First-principles data

Compound & Space group & Method & Electron effective mass at 5° from the a axis [m_e] & Electron effective mass along b [m_e] & Electron effective mass at 5° from the normal to the ab plane [m_e] \\
\hline
ZnNiGaO₄ & C2/c, #15 & r2SCAN+U & 1.0 & 1.1 & 1.3 \\